Calculated properties

Zr6NiSe2 (P-62m); r2SCAN meta-GGA; worst-axis ρ_0λ: 130 ×10⁻¹⁶ Ω m²
Ge2LaMg2 (P4/mmm, No. 123); r2SCAN meta-GGA; worst-axis ρ_0λ: 36.0 ×10⁻¹⁶ Ω m²
NbSiP (I4/mmm); r2SCAN meta-GGA; worst-axis ρ_0λ: 19.0 ×10⁻¹⁶ Ω m²
CaCu2Zn10 (Fmmm, No. 69); r2SCAN meta-GGA; worst-axis ρ_0λ: 12.2 ×10⁻¹⁶ Ω m²
Co3ScSi7 (R-3c, No. 167); r2SCAN meta-GGA; worst-axis ρ_0λ: 91.5 ×10⁻¹⁶ Ω m²
C3MnU2 (Immm, No. 71); r2SCAN meta-GGA; worst-axis ρ_0λ: 86.9 ×10⁻¹⁶ Ω m²
Au6ZnGa (P-1); r2SCAN meta-GGA; worst-axis ρ_0λ: 13.8 ×10⁻¹⁶ Ω m²
IrMgPtZr (I-4m2, No. 119); r2SCAN meta-GGA; worst-axis ρ_0λ: 71.3 ×10⁻¹⁶ Ω m²